First-principles data

compound & space group & system & method & remark & N↑ − N↓ in the atom's Voronoi cell [electrons] \\
\hline
diamond cubic Si & Fd-3m & Ag on Si's site, charge 0, spin 1/2, about Cs symmetry, nucleus: Si with 3 Si at 2.33 to 2.35 Å and 1 Ag at 2.47 Å, with the most spin, mean of 2 alike & PBEsol on HSE06 geometries & not the lowest state that a search found; not HSE06's ground state; may be spin-contaminated; sensitive to the k-mesh & 0.184 \\
monoclinic HfO$_2$ & - & substitutional Si impurity at the Hf site neighboring a substitutional C impurity at the O site, charge +3, spin 1/2, on the O site with 3 Hf at a mean 2.08 Å, about C1 symmetry, nucleus: Hf with 7 O at 2.02 to 2.32 Å, 3.35 Å from the atom with the most spin & PBEsol on HSE06 geometries & - & 0.011 \\
4H-SiC & P6$_3$mc & Fe in an interstitial position, 4H polytype, charge 0, spin 1, about C3v symmetry, nucleus: Si with 4 C at 1.84 to 1.88 Å, 3.67 Å from the atom with the most spin & r2SCAN on HSE06 geometries & - & 0.016 \\
β-Si$_3$N$_4$ & - & substitutional Cr impurity at the Si site, charge -1, spin 3/2, about Cs symmetry, nucleus: Si with 4 N at 1.66 to 1.74 Å, 2.97 Å from the atom with the most spin, mean of 2 alike & DD-PBE0 on HSE06 geometries & - & 0.020 \\
alpha-quartz SiO2 & P3221 & As on Si's site next to F on O's site, charge +1, spin 1/2, about C1 symmetry, nucleus: F with 1 Si at 1.58 Å, part of the defect, 2.97 Å from the atom with the most spin & HSE06 & this charge is never the stable one & 0.001 \\